Calculated properties

a-InGaZnO₄ model prepared by cooling at 270 K/ps, Ga atom (with a share of the trapped electrons; neighbours O at 1.84, 1.96 and 1.99 Å; nearest metal Ga at 2.46 Å; 3.64 Å from the defect) at interstitial H (charge -1; as a hydroxyl; nearest metals Zn at 2.6 Å, In at 2.6 Å, In at 2.7 Å, Ga at 3.0 Å and In at 3.4 Å) / r²SCAN (remark: such values missed their lab check; a learned potential made the glass; metals trap two of the electrons, and in HSE06 such forms are almost never as stable as charge +1) / ⁷¹Ga quadrupole coupling C_Q (eQV_zz/h): 22.2 MHz / η (EFG): 0.23
Ga₂O₃ with an amorphous structure, Ga atom (bonded to 5 O; to 4 O without the defect; 2.57 Å from the defect) at interstitial H (charge -1; as H on metal; nearest metals Ga at 1.6 Å, Ga at 2.5 Å, Ga at 2.6 Å, Ga at 2.8 Å and Ga at 3.7 Å) / LAK on r2SCAN geometries (remark: such values missed their lab check; a learned potential made the glass; usually not the lowest form at this charge; includes a lasting rearrangement of the glass) / ⁷¹Ga quadrupole coupling C_Q (eQV_zz/h): 13.0 MHz
amorphous In-Ga-Zn oxide (In:Ga:Zn = 1:2:1), Ga atom (bonded to 4 O; 3.49 Å from the defect) at an O vacancy (charge +2; the missing O was bonded to 1 In, 1 Ga and 1 Zn; nearest metals Zn at 2.1 Å, Ga at 2.7 Å, In at 2.9 Å, Zn at 3.4 Å and Ga at 3.5 Å) / r²SCAN (remark: such values missed their lab check; a learned potential made the glass; includes a lasting rearrangement of the glass) / ⁷¹Ga quadrupole coupling C_Q (eQV_zz/h): 9.8 MHz / η (EFG): 0.65
amorphous oxide with a metal composition of In:Ga:Zn = 1:3:6, Ga atom (bonded to 4 O; 2.95 Å from the defect) at interstitial H (charge +1; as a hydroxyl; nearest metals Zn at 2.5 Å, Zn at 2.5 Å, In at 2.7 Å, Ga at 2.9 Å and Zn at 3.0 Å) / r²SCAN (remark: such values missed their lab check; a learned potential made the glass; the structure isn't a minimum in HSE06) / ⁷¹Ga quadrupole coupling C_Q (eQV_zz/h): 11.7 MHz / η (EFG): 0.50
amorphous Ga-Zn oxide (Ga:Zn = 1:5), Ga atom (bonded to 4 O; 3.92 Å from the defect) at an O vacancy holding two H (charge +2; as one H on metal and a hydroxyl; the missing O was bonded to 2 Ga and 1 Zn; nearest metals Ga at 1.4 Å, Zn at 1.9 Å, Ga at 2.3 Å, Zn at 3.6 Å and Zn at 3.6 Å) / r²SCAN (remark: such values missed their lab check; a learned potential made the glass; includes a lasting rearrangement of the glass; the sign means little, as η is near 1) / ⁷¹Ga quadrupole coupling C_Q (eQV_zz/h): 11.8 MHz / η (EFG): 0.90
amorphous In-Ga-Zn oxide (In:Ga:Zn = 1:1:2), Ga atom (bonded to 5 O; 2.29 Å from the defect) at interstitial H (charge -1; as a hydroxyl; nearest metals Ga at 2.3 Å, Zn at 2.4 Å, Zn at 2.5 Å, Zn at 2.5 Å and In at 3.1 Å) / LAK on r2SCAN geometries (remark: such values missed their lab check; a learned potential made the glass; it may ionize in a larger cell; metals trap two of the electrons, and in HSE06 such forms are almost never as stable as charge +1; the sign means little, as η is near 1) / ⁷¹Ga quadrupole coupling C_Q (eQV_zz/h): -14.7 MHz
a-InGaO (In:Ga = 1:1), Ga atom (bonded to 5 O; 3.88 Å from the defect) at an O vacancy (charge +2; the missing O was bonded to 1 In and 2 Ga; nearest metals Ga at 1.8 Å, In at 2.3 Å, Ga at 2.7 Å, Ga at 2.8 Å and In at 3.2 Å) / r²SCAN (remark: such values missed their lab check; a learned potential made the glass; includes a lasting rearrangement of the glass) / ⁷¹Ga quadrupole coupling C_Q (eQV_zz/h): -10.8 MHz / η (EFG): 0.69
a-InGaO (In:Ga = 1:2), Ga atom (bonded to 4 O; 3.09 Å from the defect) at interstitial H (charge -1; as H on metal; nearest metals In at 1.8 Å, Ga at 2.1 Å, Ga at 3.1 Å, Ga at 3.4 Å and Ga at 3.7 Å) / r²SCAN (remark: such values missed their lab check; a learned potential made the glass; usually not the lowest form at this charge) / ⁷¹Ga quadrupole coupling C_Q (eQV_zz/h): -21.8 MHz / η (EFG): 0.83
a-InGaO (In:Ga = 3:1), Ga atom (with a share of the trapped electrons; neighbours O at 1.84, 1.90 and 1.99 Å; nearest metal In at 2.82 Å; 1.6 Å from the defect) at an O vacancy holding one H (charge -1; as H on metal; the missing O was bonded to 4 In; nearest metals Ga at 1.6 Å, In at 2.2 Å, In at 2.3 Å, In at 2.6 Å and In at 3.7 Å) / LAK on r2SCAN geometries (remark: such values missed their lab check; a learned potential made the glass; it may ionize in a larger cell; metals trap two of the electrons, and in HSE06 such forms are almost never as stable as charge +1; the sign means little, as η is near 1) / ⁷¹Ga quadrupole coupling C_Q (eQV_zz/h): 26.0 MHz / η (EFG): 0.92
amorphous oxide with a metal composition of In:Ga:Zn = 2:1:1, Ga atom (bonded to 4 O; 2.57 Å from the defect) at an O vacancy (charge +2; the missing O was bonded to 1 In and 2 Ga; nearest metals In at 2.1 Å, Ga at 2.6 Å, Ga at 2.7 Å, Zn at 3.2 Å and In at 3.3 Å) / HSE06 on r2SCAN geometries (remark: such values missed their lab check; a learned potential made the glass; the sign means little, as η is near 1) / ⁷¹Ga quadrupole coupling C_Q (eQV_zz/h): 19.0 MHz
amorphous oxide with a metal composition of In:Ga:Zn = 4:2:3, Ga atom (bonded to 4 O; 3.61 Å from the defect) at interstitial H (charge -1; as H on metal; nearest metals Zn at 1.7 Å, In at 2.0 Å, Zn at 2.4 Å, Ga at 3.2 Å and In at 3.2 Å) / r²SCAN (remark: such values missed their lab check; a learned potential made the glass; usually not the lowest form at this charge) / ⁷¹Ga quadrupole coupling C_Q (eQV_zz/h): 15.6 MHz / η (EFG): 0.52
amorphous In-Ga-Zn oxide (In:Ga:Zn = 1:4:1), Ga atom (bonded to 5 O; 3.64 Å from the defect) at interstitial H (charge -1; as H on metal; nearest metals Zn at 1.6 Å, Ga at 1.8 Å, Ga at 2.7 Å, Ga at 3.4 Å and Ga at 3.4 Å) / LAK on r2SCAN geometries (remark: such values missed their lab check; a learned potential made the glass; usually not the lowest form at this charge) / ⁷¹Ga quadrupole coupling C_Q (eQV_zz/h): 15.4 MHz
a-GaZnO (Ga:Zn = 1:1), Ga atom (bonded to 5 O at 1.87 to 2.09 Å), melt-quench model no. 2, without defects / LAK on r2SCAN geometries (remark: such values missed their lab check; a learned potential made the glass) / ⁷¹Ga quadrupole coupling C_Q (eQV_zz/h): -24.3 MHz
amorphous oxide with a metal composition of In:Ga:Zn = 2:2:1, Ga atom (bonded to 5 O; 3.87 Å from the defect) at interstitial H (charge +1; as a hydroxyl; nearest metals Ga at 2.3 Å, Ga at 2.5 Å, Zn at 2.6 Å, In at 2.7 Å and Zn at 3.2 Å) / HSE06 on r2SCAN geometries (remark: such values missed their lab check; a learned potential made the glass) / ⁷¹Ga quadrupole coupling C_Q (eQV_zz/h): -21.1 MHz
amorphous Ga-Zn oxide (Ga:Zn = 2:1), Ga atom (bonded to 4 O; 3.57 Å from the defect) at an O vacancy (charge +2; the missing O was bonded to 3 Ga; nearest metals Ga at 2.0 Å, Ga at 2.2 Å, Ga at 2.4 Å, Zn at 3.1 Å and Ga at 3.1 Å) / LAK on r2SCAN geometries (remark: such values missed their lab check; a learned potential made the glass) / ⁷¹Ga quadrupole coupling C_Q (eQV_zz/h): 23.0 MHz
amorphous oxide with a metal composition of In:Ga:Zn = 2:1:3, Ga atom (bonded to 5 O; to 4 O without the defect; 2.77 Å from the defect) at interstitial H (charge +1; as a hydroxyl; nearest metals Zn at 2.3 Å, Zn at 2.3 Å, Zn at 2.7 Å, Zn at 2.7 Å and Ga at 2.8 Å) / r²SCAN (remark: such values missed their lab check; a learned potential made the glass) / ⁷¹Ga quadrupole coupling C_Q (eQV_zz/h): 12.8 MHz / η (EFG): 0.56